Task: estimate the LAK result for Al₅Co₂Ru₃ (R3̄m) (P = 6 GPa).
Answer: volume 12 Å³/atom

Q: What does HSE06 hybrid DFT give for CsO₈ScTe₂ (P3̄m1)?
A: The volume is 21 Å³/atom.

Task: estimate the GGA-PBEsol result for Nb6Ni7 (R-3m).
Answer: volume 13 Å³/atom

Q: What does DFT-LDA give for C₅H₅I₃GaN (P2₁/c)?
A: The volume is 17 Å³/atom.

Task: estimate the r2SCAN+D3(BJ) result for C₆H₆AlIO₂ (P1̄) (P = 1 GPa).
Answer: volume 11 Å³/atom

Q: What does MACE-MPA-0 (machine-learned potential) give for ordered Ti₀.₇₅Zr₀.₂₅Ru (C2/m)?
A: The volume is 15 Å³/atom.

Q: What does r2SCAN meta-GGA give for ordered Sn₀.₆Si₀.₁Ge₀.₃ (Imm2) (P = 2 GPa)?
A: The volume is 29 Å³/atom.

Q: What does GGA-PBEsol give for AgCl₆Cs₂Ir (Fm3̄m)?
A: The volume is 25 Å³/atom.

Task: estimate the N12 result for Al₄In₂N₃P₃ (P3m1).
Answer: volume 16 Å³/atom

Q: What does PET-OMAD-S (machine-learned potential) give for W2Ir4CuNi (P4/nmm)?
A: The volume is 14 Å³/atom.

Q: What does GGA-PBEsol give for AlBCu₄Ga₂S₈ (C2) ((001)-plane biaxial strain: -0.5%)?
A: The volume is 17 Å³/atom.

Q: What does MACE-MPA-0 (machine-learned potential) give for Ag₂AlBa₄Zn (Pmm2) (ordered, space group Pmm2, 0% unlike pairs)?
A: The volume is 37 Å³/atom.